Computed values

Crystal; System; Theory; Remark; Mean Bader charge per cation in cation plane 1 [e]; Mean Bader charge per cation in cation plane 2 [e]; Mean Bader charge per cation in cation plane 3 [e]; Mean Bader charge per cation in cation plane 4 [e]; Mean Bader charge per cation in cation plane 5 [e]; Mean Bader charge per cation in cation plane 6 [e]
a shorted capacitor of polar (Pca21) HfO2 (001) between Mo(110) electrodes; 8 cation planes thick, bcc Mo strained to fit the film, abrupt single-domain model, polarization counted from cubic fluorite, with 1 O removed for each outermost cation at its top interface, polarized toward the top interface, planes counted from the interface that the polarization points away from; r2SCAN+rVV10; not checked against measurements; 2.42; 2.66; 2.66; 2.66; 2.66; 2.65
IrAl/HfO₂/IrAl capacitor (polar Pca2_1 (001) film, (110) electrodes, short-circuited); 8 cation planes thick, CsCl-type IrAl strained to fit the film, abrupt single-domain model, polarization counted from cubic fluorite, polarized from bottom to top, with one O moved from the film's outermost layer into the electrode at the top interface, one per 79 Å², neutral cell, planes counted from the interface that the polarization points away from; r2SCAN+rVV10; not checked against measurements; 2.52; 2.65; 2.65; 2.66; 2.66; 2.66
a shorted capacitor of wurtzite Al0.67Sc0.33N (0001) on Pt(111) and under W(110); 8 cation planes thick, ordered alloy with zigzag chains of the rarer cation, fcc Pt and bcc W strained to fit the film, abrupt single-domain model, polarized away from the top interface, planes counted from the interface that the polarization points away from; r2SCAN+rVV10; "not checked against measurements; an electrode reconstructed"; 2.18; 2.22; 2.22; 2.22; 2.22; 2.22
zero-bias MIM junction of FE ZrO₂(111) (Pca2_1) with Re(0001) on both sides; 6 cation planes thick, hcp Re strained to fit the film, abrupt single-domain model, polarization counted from cubic fluorite, planes counted from the interface that the polarization points away from; r2SCAN+rVV10; not checked against measurements; 2.57; 2.68; 2.68; 2.68; 2.68; 2.46